Within AM05, Sr4YSc7O16 (space group Pm) (remark: doubtful: it includes the strain energy of another functional's geometry) is found to have an energy of mixing ΔE$_{mix}$ (reference states: SrY$_2$O$_4$ and SrSc$_2$O$_4$, both in space group Pnma) of 10.19 meV/atom.